crystal	symmetry	system	functional	result
trigonal Rb2YScS4(11-20) surface	#164	slab thickness = 5.9 Å	r²SCAN+D3(BJ)-ATM	valence band maximum below the vacuum level 4.3 eV
CaNi2Cu4	I4/mmm	-	GGA-PBEsol	softest optical mode frequency at q = 0 (negative if unstable) 111.3 cm^-1
tetragonal CrIr2Zn	#123	neutral zinc-on-chromium antisite, supercell of 32 atoms	HSE	average DOS within approximately ±0.4 eV of the Fermi level 0.447 states/eV per atom
monoclinic WGeAs	#12	neutral germanium monovacancy, supercell of 36 atoms	r²SCAN	mean outward relaxation of the nearest neighbours around the defect -0.006 Å; maximum host-atom displacement 0.077 Å